SrGaTaO5 (C2/c), (001) surface | r²SCAN | E_surf: 1.29 J/m2
RhPrI (P-3m1, no. 164) | r2SCAN+rVV10 | atomic volume: 30.8 Å^3/atom
BeCN2 (I-4m2, no. 119) | r2SCAN, without spin-orbit coupling, averaged at 300 K, over all directions | avg. mh*: 0.82 m₀
TlPd3 (Pm-3m, no. 221) | r²SCAN | modulus of rigidity: 23 GPa | modulus of elasticity: 65 GPa
PtAu2Sn4 (C2/m) | r2SCAN+rVV10 | formation enthalpy: -0.27 eV per atom
Ag2NaSbS4 (P3221, no. 154) | r2SCAN+rVV10 | magnetization M: 0.00 μB/atom
Ca20Ge9Si3O44 (100) surface (P1, no. 1) | r²SCAN | E_surf: 0.88 J/m2
Al3Co4Ge (Pmmm, no. 47) | r²SCAN | bulk modulus: 186 GPa
Ga8FeSi7O28 (P1, no. 1) | r²SCAN (remark: the magnetic order is undecided) | magnetization M: 0.09 μB/atom
Pt3Mg5 (P63/mcm, no. 193) | r²SCAN | γ (most stable face and termination): 0.80 J/m2
Ni3Ti2Si (P63/mmc, no. 194) | PBEsol | formation enthalpy: -0.67 eV per atom
Ni2ZnP (Pnma), (011) surface, no spin | r²SCAN | E_surf: 1.31 J/m2